Within HSE06 + spin-orbit coupling, rhombohedral Cd5Te4S (space group No. 160) is found to have a σ/τ (undoped, 600 K) of 0.00065 ×10¹⁸ per Ω m s and a σ/τ (undoped, 900 K) of 0.017 ×10¹⁸ per Ω m s.
Hg3ZnS4 (space group P-43m) was studied in r2SCAN + spin-orbit coupling (remark: The undoped crystal's own electrons and holes change the coefficient by 10 μV/K or more up to 10¹⁹ per cm³ at 600 K and up to 10¹⁹ at 900 K, and the second set's often at heavier doping and lower temperature too. Those values, of which some even have their sign reversed, hang on the gap, and on giving electrons and holes the same relaxation time. r2SCAN usually makes a gap too narrow. HSE06 gives these bands a gap of 1.04 eV), where its σ/τ (undoped, 300 K) equals 0.00081 ×10¹⁸ per Ω m s, its σ/τ (undoped, 600 K) equals 0.11 ×10¹⁸ per Ω m s and its σ/τ (undoped, 900 K) equals 0.65 ×10¹⁸ per Ω m s.
pyrite platinum diphosphide was studied in r2SCAN + spin-orbit coupling, where its σ/τ (undoped, 600 K) equals 5.4e-05 ×10¹⁸ per Ω m s and its σ/τ (undoped, 900 K) equals 0.0085 ×10¹⁸ per Ω m s.
Within r2SCAN + spin-orbit coupling, monoclinic CuCdGaS3 (space group No. 8) (remark: The undoped crystal's own electrons and holes change the coefficient by 10 μV/K or more up to 10¹⁸ per cm³ at 600 K and up to 10¹⁹ at 900 K, and the second set's often at heavier doping and lower temperature too. Those values, of which some even have their sign reversed, hang on the gap, and on giving electrons and holes the same relaxation time. r2SCAN usually makes a gap too narrow. HSE06 gives these bands a gap of 1.42 eV) is found to have a σ/τ (undoped, 600 K) of 0.028 ×10¹⁸ per Ω m s and a σ/τ (undoped, 900 K) of 0.28 ×10¹⁸ per Ω m s.